Computed values

amorphous In-Zn oxide (In:Zn = 5:1), O atom (bonded to 4 In; 3.18 Å from the defect) at an O vacancy (charge +2; the missing O was bonded to 1 In and 2 Zn; nearest metals In at 2.2 Å, Zn at 2.3 Å, Zn at 2.5 Å, In at 3.2 Å and In at 3.7 Å)
functional: HSE06 on r2SCAN geometries
remark: such values missed their lab check; a learned potential made the glass
C_Q(¹⁷O): -2.37 MHz

[Fe(NH2OH)2(H2O)4]²⁺(aq), octahedral, quintet, ligand bound by 1 O on N and 1 amine N, protonated at O on N and amine N; ligand, in any protonation state: hydroxylamine
functional: B3LYP-D4/C-PCM with no outer waters
bond length from Fe to the ligand's O on N: 2.066 Å
length of the bond between Fe and the amine N of the ligand: 2.230 angstrom
shortest Fe–OH2 bond length: 2.155 angstrom
longest Fe–OH2 bond length: 2.204 angstrom

Nb4N3 in I4/mmm, tetragonal, Na-on-Nb substitution (NaNb), lowest-energy inequivalent site
functional: r²SCAN
remark: not checked against measurements
solution energy of Na relative to bulk Na and bulk Nb: 1.29 eV

amorphous indium-zinc oxide (1:2 In:Zn), In atom (bonded to 5 O; 3.28 Å from the defect) at interstitial H (charge +1; as a hydroxyl; nearest metals Zn at 2.4 Å, Zn at 2.5 Å, Zn at 2.6 Å, In at 2.7 Å and Zn at 3.0 Å)
functional: LAK on r2SCAN geometries
remark: such values missed their lab check, which had only other elements; a learned potential made the glass; the sign means little, as η is near 1
¹¹⁵In quadrupolar coupling constant C_Q: -162 MHz

ZrSiO4 in I41/amd, tetragonal, Ni-on-Si substitution (NiSi)
functional: r²SCAN
unpaired electron number in the q = -1 state: 3
unpaired electron number in the q = -2 state: 2
unpaired electron number in the q = -3 state: 1
local magnetic moment on the Ni atom in charge state -1, within its PAW sphere: 1.95 μ_B
local magnetic moment on the Ni atom in charge state -2, within its PAW sphere: 1.61 μ_B
local magnetic moment on the Ni atom in charge state -3, within its PAW sphere: 0.96 μ_B

Ir(CH2CHCH2)3 adsorbed on Ir(111) precovered with 5.0 CH3C per nm², 1.61 nm² cell
functional: rev-vdW-DF2
Bader net charge Q_ads: -0.10 e
change in surface work function after adsorption: -0.35 eV
highest-frequency harmonic mode of the adsorbate: 3102 1/cm

α-cristobalite SiO2(101) slab terminated by 2.4 Me3SiO and 2.4 OH groups per nm² of surface, C atom (in a molecule with no bond to the surface; bonded to 3 H and C; one of 3 alike) of intact adsorbed (3-aminopropyl)triethoxysilane, adsorption density 0.61 nm⁻²
functional: PBEsol ΔSCF on r2SCAN+rVV10 geometries
remark: not checked against measurements; one of several forms of this termination
core-level C 1s binding-energy shift (relative to C bonded to 3 H and C in gaseous APTES): -0.33 eV

Si(100)-(2×1), with one F on each dimer atom, one impact of a neutral 75 eV Ar atom, incident along the normal, aimed at a point 0.1 Å from the highest atom, which is F, on a line that passes 0.11 Å from F 1.5 Å above the top and 0.60 Å from Si at the top, slab at 0 K, depths below the host's highest atom, negative above it
functional: r2SCAN molecular dynamics
remark: one trajectory, not a mean
net potential-energy increase ΔEp after 29.7 fs: 6.62 eV
net potential-energy increase ΔEp after 46.6 fs: 23.41 eV
net potential-energy increase ΔEp after 103.6 fs: 43.09 eV
net potential-energy increase ΔEp after 214.6 fs: 43.15 eV
net potential-energy increase ΔEp after 337.6 fs: 37.49 eV
net potential-energy increase ΔEp after 409.6 fs: 32.59 eV

4H-SiC, Cl-on-C substitution paired with a Ga-on-Si substitution (ClC–GaSi), 4H polytype, charge +1, spin 1/2, on the hexagonal site of C and the hexagonal site of Si, about Cs symmetry, nucleus: Si with 4 C at 1.87 to 1.90 Å, 3.15 Å from the atom with the most spin, mean of 2 alike
functional: DD-PBE0 on HSE06 geometries
spin-up minus spin-down electron count in the atom's Voronoi cell: 0.014 electrons

water attack on cluster-modeled SiGe (Ge(SiH3)(OH)F-SiH3) with Ge-Si bond rupture in aqueous solution, competing direct path, no adduct formed, not the lowest path found, 3 extra explicit waters, pure water
functional: ωB97M-V/C-PCM//B3LYP-D4
remark: this method missed its lab check; ωB97M-V's barriers for Ge and SiGe are far above those from measured etch rates
Gibbs free energy of activation ΔG‡ at 25 °C for the greatest climb from the reactants or any previously reached minimum: 168.8 kJ mol⁻¹

atomic O adlayer on the Al/Ru-terminated RuAl(110) surface, 10.5 O atoms per nm²
functional: rev-vdW-DF2
remark: this method missed its lab check on pure metals
mean adsorption energy per O atom, O taken from gaseous H2O minus H2, negative if exothermic: -0.72 eV

interstitial O near the interface of amorphous HfO2 on amorphous In2O3, 2.5 Å into the amorphous HfO2 from interface 1, bonded to 2 Hf + 1 O at charge +2, bonded to 3 Hf at charge -2
functional: TASK
remark: one site in one model; a metastable level in HSE06; the defect moves or rebonds away from this site; the same calculation in HSE06 missed its lab check
Et − Ev (0/-1), a-In2O3: 0.91 eV

bare tetragonal W2N(001), of the β-Mo2N type, ordered monolayer of the thiol C4H10S (R-SH → RS* + ½ H2, R = butyl)
functional: BEEF-vdW on rev-vdW-DF2 geometries
remark: this kind of calculation missed its lab check
optimal packing density in terms of energy per molecule, comparing 3.64 and 5.46: 3.64 molecules/nm²

MoSi2 in I4/mmm, tetragonal, cleavage along a (001) plane doped with Ge at Si sites, C11b-type structure, Ge coverage 2.44 nm⁻² (1 per 4 in-plane primitive cells), neutral supercell, cut across a 1.33 Å interplanar gap, both faces Si-terminated
functional: r²SCAN
remark: not checked against measurements
change in unrelaxed cleavage energy per Ge atom with respect to the pristine crystal: -0.77 eV
theoretical cohesive strength for rigid-block separation: 33.6 GPa
peak traction change Δσ_max/σ_max,0 relative to the pure crystal: -5.0 %

gaseous Co(CO)2(NO)(N2), name: dicarbonyl(dinitrogen)(nitrosyl)cobalt
functional: binary-encounter-Bethe (BEB) theory on G0W0 levels//ωB97X-D3(BJ)
remark: not checked against measurements; spin-contaminated
total EI cross section (70 eV): 15.4 Å²
total EI cross section (100 eV): 16.1 Å²
total EI cross section (200 eV): 14.3 Å²
total EI cross section (500 eV): 9.32 Å²
total EI cross section (1000 eV): 5.92 Å²

alpha-Al2O3 in R-3c, rhombohedral, Se-on-O substitution (SeO), 1×10²⁰ cm⁻³ defects in the +4 charge state, Se displaced on relaxation into an interstitial–vacancy-like pair, without phonon–carrier scattering
functional: HSE06 (partly with r2SCAN force constants) + T-matrix and Boltzmann transport
remark: the same calculation in r2SCAN missed its lab check on dopants that give free carriers
average phonon-defect relaxation rate 1/τ at 2 THz, mass mismatch only: 0.47 ns⁻¹
average phonon-defect relaxation rate 1/τ at 3 THz, mass mismatch only: 3.3 ns⁻¹
average phonon-defect relaxation rate 1/τ at 4 THz, mass mismatch only: 19 ns⁻¹
average phonon-defect relaxation rate 1/τ at 6 THz, mass mismatch only: 140 ns⁻¹
average phonon-defect relaxation rate 1/τ at 8 THz, mass mismatch only: 68 ns⁻¹
average phonon-defect relaxation rate 1/τ at 12 THz, mass mismatch only: 30 ns⁻¹

TiO2 in I41/amd, tetragonal, anatase structure, uniaxial tension along [110], all other stress components relaxed
functional: RPBE
remark: past the first instability in r2SCAN
true stress at 37.5% elongation: 37.6 GPa
true stress at 40% elongation: 37.8 GPa
true stress at 42.5% elongation: 37.7 GPa
true stress at 45% elongation: 37.4 GPa
true stress at 47.5% elongation: 36.9 GPa

heavily doped BAs (F-43m) with 1.56% substitution of As by C ([C] = 5.7×10²⁰ cm⁻³), periodically doped with neutral impurities, r2SCAN cell parameters from before doping, excluding SOC
functional: LAK on r2SCAN geometries
remark: the same calculation in HSE06 missed its lab check
hole effective mass from the plasma frequency: 0.342 m_0
bare free-carrier plasmon energy: 1.52 eV

polar orthorhombic (Pca21) Hf0.5Zr0.5O2 with Al on 6.25% of the cation sites and Ta on 6.25% of the cation sites, (001) film at 0% biaxial strain, one quasi-random Hf14Zr14Al2Ta2O64 cell, uniform polarization reversal with oxygen crossing the cation planes, through Pbcm
functional: r²SCAN
remark: the same calculation in r2SCAN+rVV10 missed its lab check; real films switch at far lower fields
Ec (intrinsic, max. path slope, forward): 16.6 MV/cm
Ec (intrinsic, max. path slope, backward): 17.7 MV/cm

H2O2 on an otherwise clean Pd(111) surface, coverage 0.95 per nm², reacted: split into 2 × OH (on Pd), 1 O-O bond opened
functional: vdW-DF2
remark: the same calculation in r2SCAN+rVV10 missed its lab check; other products may be lower
reactive adsorption energy from the gas (negative if exothermic): -2.39 eV

amorphous InGaZnO4 surface model (OH coverage = 6.9 nm⁻²), band of the Si-H stretch of SiH2 bonded to two O (the lower in wavenumber of 2 such; one mode per cell) at the reacting site after the step O-H* + O-SiH2(NEt2)* → (O)2SiH2* + HNEt2 (earlier: SiH2(NEt2)2 binds at O-H and loses NEt2 as HNEt2), computational cell 1.2 nm² in area
functional: GGA-PBEsol
remark: not checked against measurements; one small patch, and a learned potential made the glass; the product may have lower forms
IR intensity per cell with the field normal to the surface: 11 km/mol

V_As+H near the interface of Al2O3 and As-terminated In0.5Ga0.5As(001), 1.1 Å beneath the top (001) surface of In0.5Ga0.5As, As-terminated, in contact with Al2O3, interface 1
functional: HISS
remark: one site in one model; one charge is only metastable; its depth differs with its charge; the same calculation in HSE06 missed its lab check
+2/0 trap level above the In0.5Ga0.5As valence band edge: 0.97 eV
+1/0 trap level above the In0.5Ga0.5As valence band edge: 0.99 eV

oxygen interstitial close to the amorphous ZrO2/amorphous Al2O3 interface, at a depth of 5.5 Å in amorphous Al2O3 from interface 1, bonded to 2 Al + 1 O for q = 0 and to 4 Al for q = -2
functional: HISS
remark: one site in one model; a metastable level in HSE06; includes a wider rearrangement of the stack; the same calculation in HSE06 missed its lab check
Et − Ev (-1/-2), a-ZrO2: 2.26 eV

hydroxylated wurtzite ZnO(0001), with 5.6 bridging OH per nm², Sn atom (in C4H13N2OSn; bonded to 2 N and O, and to 2 O of the surface) of the adsorbed product of the step O-Sn(NMe2)3* + H2O → O-Sn(NMe2)2(OH)* + HNMe2 (earlier: Sn(NMe2)4 binds at O-H and loses NMe2 as HNMe2), coverage 0.92 per nm²
functional: r2SCAN on r2SCAN+rVV10 geometries
remark: the slab has an unscreened polarization field; the product may have lower forms
ground-state partial charge on Sn from Bader analysis: 2.29 e
Bader atomic charge q(Sn) in the core-hole final state, hole charge counted: 2.51 e
ΔN_Bader of the adsorbate (core-hole state minus ground state, overestimates charge transfer): 0.37